Simulation summary

## BrF4Tl5 [C2/m, monoclinic]
r²SCAN+rVV10 results
formation energy: -1.6 eV per atom

## CrCu6O8 [Pm-3, cubic]
r²SCAN+U results
formation energy: -1.0 eV per atom

## Rb2PtO2 [I4/mmm]
r2SCAN results
formation energy: -1.2 eV per atom

## AlIrY [Pbcm, orthorhombic]
r2SCAN results
formation energy: -1.0 eV per atom

## HfOTi2 [Cmmm, orthorhombic]
r2SCAN results
formation energy: -1.6 eV per atom

## Cu2F9Tl3Zn [P-3m1, trigonal]
r2SCAN results
formation energy: -2.0 eV per atom

## Al6ScY5 [Immm, orthorhombic]
r2SCAN results
formation energy: -0.4 eV per atom

## GdOSeTl [P4/nmm, tetragonal]
r²SCAN+rVV10 results
formation energy: -2.2 eV per atom

## Cr4Se3S3 [R3]
r2SCAN results
formation energy: -0.9 eV per atom

## InPuO4 [Cmmm]
r2SCAN results
formation energy: -2.5 eV per atom

## CrHf2V3 [R-3m, rhombohedral]
r2SCAN results
formation energy: 0.0 eV per atom

## Co4MnMo [F-43m, cubic]
r2SCAN results
formation energy: 0.1 eV per atom

## C7H4N2O2Se [P21, monoclinic]
r²SCAN+rVV10 results
formation energy: 0.1 eV per atom

## CaIrPt [Imma, orthorhombic]
r2SCAN results
formation energy: -0.8 eV per atom

## Br6Li2PbSr [R3, rhombohedral]
r²SCAN+rVV10 results
formation energy: -1.7 eV per atom

## C6N4O [P21/c, monoclinic]
r²SCAN+rVV10 results
formation energy: 0.6 eV per atom

## FePt12Y3 [P4/mmm, tetragonal]
r2SCAN results
formation energy: -0.9 eV per atom

## Al8Cu4Yb [I4/mmm, tetragonal]
r2SCAN results
formation energy: -0.3 eV per atom

## AlTa3 [Pm-3n, cubic]
r2SCAN results
formation energy: -0.2 eV per atom
expt.: AlTa3 (phase not stated): formation enthalpy -37.2 kJ/mol, or -0.0964 eV/atom (298 K, Knudsen effusion mass spectrometry)

## I3La3Pb [I4132, cubic]
r²SCAN+rVV10 results
formation energy: -1.4 eV per atom

## Mg6MnVO8 [P4/mmm]
r²SCAN+U results
formation energy: -2.8 eV per atom

## C16H15AgClN3 [P-1, triclinic]
r²SCAN+rVV10 results
formation energy: 0.0 eV per atom

## Ag3In2Zn2 [P-1, triclinic]
r2SCAN results
formation energy: 0.0 eV per atom

## C13H14FNO6 [P-1]
r²SCAN+rVV10 results
formation energy: -0.3 eV per atom